First-principles data

- monoclinic CuNaPRb in No. 11: PBEsol ΔHf -0.30 eV/atom
- monoclinic Ge2Mo3Si4 in No. 5: PET-OMAD-S (machine-learned potential) ΔHf -0.44 eV/atom
- 1T-tantalum disulphide: HSE06+D3(BJ) ΔHf -1.25 eV/atom; vs experiment: TaS2 (phase not stated): formation enthalpy -354 kJ/mol (298.15 K)
- hexagonal MnNi6Zn in No. 187: PET-OMat-S (machine-learned potential) ΔHf -0.10 eV/atom
- Cr6CoAl in P4/mmm: PBEsol (remark: doubtful) ΔHf 0.08 eV/atom
- orthorhombic InKTe in No. 63: MS0 ΔHf -0.74 eV/atom
- tetragonal AgCoLa2Mg in No. 123: PBEsol ΔHf -0.09 eV/atom
- orthorhombic RhZr in No. 65: RPA@r2SCAN ΔHf -0.77 eV/atom
- hexagonal N2S2SiV2 in No. 187: LAK ΔHf -0.90 eV/atom
- monoclinic Te6TiZr2 in No. 12: r2SCAN+D3(BJ) (remark: doubtful: it includes the strain energy of another functional's geometry) ΔHf -0.97 eV/atom
- monoclinic Au2LaO4Sc in No. 12: SevenNet-l3i5 (machine-learned potential) ΔHf -2.17 eV/atom
- hexagonal PdSe2Zr6 in No. 189: N12 ΔHf -0.73 eV/atom
- orthorhombic La4Ni2PdPt in No. 25: PBEsol ΔHf -0.60 eV/atom
- trigonal Hg2PbS3 in No. 156: HSE06 ΔHf -0.24 eV/atom
- HfTaW2C4 in C2/m: PET-OMat-S (machine-learned potential) ΔHf -0.35 eV/atom
- triclinic C16H15 in No. 2: LDA (remark: doubtful: it includes the strain energy of another functional's geometry) ΔHf -0.07 eV/atom